Calculated properties

| Formula | Space group | Functional | Result |
|---|---|---|---|
| SrEu2SbBr3 | P4/mmm | r²SCAN+rVV10 | abs(m_spin) on Eu (SOC) 6.86 μ_B; net spin magnetic moment including spin–orbit interaction 13.95 μB per formula unit |
| tetragonal intermetallic Ca5Sn2Bi | I4/mcm, No. 140 | r2SCAN | elastic tensor component C11 79.8 GPa; elastic tensor component C12 18.9 GPa; elastic tensor component C13 20.4 GPa; elastic tensor component C33 50.3 GPa; elastic tensor component C44 28.1 GPa; elastic tensor component C66 33.8 GPa |
| trigonal CdO (cadmium monoxide) | P3m1, No. 156 | r2SCAN | elastic tensor component C11 136 GPa; elastic tensor component C12 107 GPa; elastic tensor component C13 91.5 GPa; elastic tensor component C33 120 GPa; elastic tensor component C44 16.6 GPa; elastic tensor component C14 0.0 GPa |
| rhombohedral Rb2ZnU3S8 (rubidium zinc uranium sulfide) | R3m, No. 160 | HSE06 | theoretical minimum vertical gap between the valence and conduction bands 2.28 eV |
| tetragonal intermetallic VNiGa2 | P4/mmm, No. 123 | r2SCAN | principal component of the electric field gradient at the vanadium site 0.70 ×10²¹ V/m²; (Vxx − Vyy)/Vzz at the V site 0.00; magnitude of the V quadrupole coupling constant 0.875 MHz; highest nuclear quadrupole resonance frequency of vanadium 0.188 MHz; principal component of the electric field gradient at the nickel site 2.79 ×10²¹ V/m²; (Vxx − Vyy)/Vzz at the Ni site 0.00 |
| monoclinic W2MoAl4Ge2 (tungsten molybdenum aluminum germanide) | C2, No. 5 | r2SCAN | interband contribution to ε2 at 0.5 eV 21; interband contribution to ε2 at 0.75 eV 18; interband contribution to ε2 at 1 eV 22; interband contribution to ε2 at 1.25 eV 20; interband contribution to ε2 at 1.5 eV 16; interband contribution to ε2 at 2 eV 16 |
| orthorhombic Y2AlSb (yttrium aluminum antimonide) | Amm2, No. 38 | r²SCAN+rVV10 | average partial charge on yttrium by Bader partitioning 1.46 e; average partial charge on aluminum by Bader partitioning -0.86 e; average partial charge on antimony by Bader partitioning -2.07 e |
| triclinic intermetallic La4Pd9Al24 | P-1, No. 2 | r2SCAN | theoretical band gap Eg 0.00 eV |